We ran SevenNet-0 (machine-learned potential) on GdCuOSe in P4/nmm and found that its bulk modulus B0 is 84 GPa.

When Ni3AgCuGa3 in Pmm2 (at 12 GPa) is calculated with GGA-PBEsol, the mean atomic volume is 12.1 Å^3/atom.

We ran rVV10 on CO2 in P4_2/mnm, #136 (at a pressure of 1 GPa) and found that its lowest optical phonon frequency at Γ (imaginary shown as negative) is 120.2 1/cm.

When HgZn3S3Se in Amm2, #38 is calculated with r²SCAN, the electron band mass is 0.14 mₑ.